Computed values

## the gas-phase protolysis Ta(N(CH3)2)5 + CH3CH(CH3)OH → Ta(CH3CH(CH3)O)(N(CH3)2)4 + HN(CH3)2
r2SCAN-D4//ωB97X-D3(BJ) results
remark: the same calculation in ωB97M-V missed its lab check on transition metals' reaction enthalpies
ΔH_rxn at 298 K: -66.6 kJ mol⁻¹

## amorphous 3:2:1 indium-gallium-zinc oxide, O atom (bonded to 2 In, 1 Ga and 1 Zn; to 1 In, 1 Ga and 1 Zn without the defect; 3.86 Å from the defect) at an O vacancy (charge +2; the missing O was bonded to 1 In, 1 Ga and 1 Zn; nearest metals In at 2.2 Å, Ga at 2.5 Å, Zn at 2.7 Å, Zn at 2.7 Å and In at 3.5 Å)
DFT (r2SCAN) results
remark: such values missed their lab check; a learned potential made the glass
¹⁷O quadrupole coupling constant (C_Q): -3.80 MHz
asymmetry ηQ of the quadrupole coupling tensor: 0.55